Compound; Space group; Theory; Result
Li₂NiSi; F4̄3m; DFT-r2SCAN; "α²F-weighted log-average phonon energy from r2SCAN 24.0 meV; London magnetic penetration depth of the defect-free crystal from r2SCAN 33 nm; ξ_clean (r²SCAN) 4558 nm; λ_ep⟨(ħω)²⟩ with the r²SCAN functional 334 meV²; J_d (clean limit) 2 MA/cm²"
NaCl-type SnAs; -; DFT-r2SCAN; "α²F-weighted log-average phonon energy from r2SCAN 13.6 meV; London magnetic penetration depth of the defect-free crystal from r2SCAN 28 nm; ξ_clean (r²SCAN) 827 nm; superconducting gap variation over the Fermi surface (r2SCAN) 27 %; λ_ep⟨(ħω)²⟩ with the r²SCAN functional 115 meV²; J_d (clean limit) 16 MA/cm²"
PdAu₂Be₃; P4mm; DFT-r2SCAN; "α²F-weighted log-average phonon energy from r2SCAN 15.6 meV; London magnetic penetration depth of the defect-free crystal from r2SCAN 36 nm; ξ_clean (r²SCAN) 1579 nm; λ_ep⟨(ħω)²⟩ with the r²SCAN functional 357 meV²"
Zr₄Mo₄Ge₃C₅; P3̄m1; DFT-r2SCAN; "α²F-weighted log-average phonon energy from r2SCAN 16.3 meV; London magnetic penetration depth of the defect-free crystal from r2SCAN 105 nm; ξ_clean (r²SCAN) 32 nm; superconducting gap variation over the Fermi surface (r2SCAN) 58 %; λ_ep⟨(ħω)²⟩ with the r²SCAN functional 665 meV²"
Cr3Si-type Nb₃Os; -; DFT-r2SCAN; "α²F-weighted log-average phonon energy from r2SCAN 20.2 meV; London magnetic penetration depth of the defect-free crystal from r2SCAN 50 nm; ξ_clean (r²SCAN) 241 nm; superconducting gap variation over the Fermi surface (r2SCAN) 31 %; λ⟨ω²⟩ 249 meV²"
Nb₂CuZn₅; P4/mmm; DFT-r2SCAN; "α²F-weighted log-average phonon energy from r2SCAN 15.3 meV; λ_ep⟨(ħω)²⟩ with the r²SCAN functional 107 meV²"
LuGa3; Pm-3m; DFT-r2SCAN; "α²F-weighted log-average phonon energy from r2SCAN 12.8 meV; London magnetic penetration depth of the defect-free crystal from r2SCAN 33 nm; ξ_clean (r²SCAN) 362 nm; superconducting gap variation over the Fermi surface (r2SCAN) 28 %; λ_ep⟨(ħω)²⟩ with the r²SCAN functional 134 meV²"
Ti7N6; R-3; DFT-r2SCAN; "α²F-weighted log-average phonon energy from r2SCAN 39.2 meV; London magnetic penetration depth of the defect-free crystal from r2SCAN 67 nm; ξ_clean (r²SCAN) 561 nm; λ_ep⟨(ħω)²⟩ with the r²SCAN functional 871 meV²"